Calculated properties

tetragonal AlSb in P4$_2$/mnm by r2SCAN meta-GGA → density 3.974 g/cc, mean nearest-neighbour (NN) spacing 2.663 angstrom, lattice parameter a 7.529 angstrom, lattice parameter c 4.386 angstrom, Sb-site bond length averaged over the 4 nearest neighbours 2.680 angstrom; vs expt.: AlSb (zincblende, F-43m): density 4.22 g/cm³
Cd4HgTe5 in R3m, +1.5% shear strain between [11-20] and [0001] by PET-MAD-S 1.6 (machine-learned potential) (remark: without LO-TO splitting) → highest optical phonon frequency at Γ 158 cm-1
orthorhombic Cs$_2$H$_4$AsP in Imm2 by DFT (PBEsol) → electron effective mass 0.88 m_e
BaSrCl4 in P4/mmm, 1 + 1 superlattice by PET-MAD-S 1.6 (machine-learned potential) → bulk modulus B$_0$ 35 GPa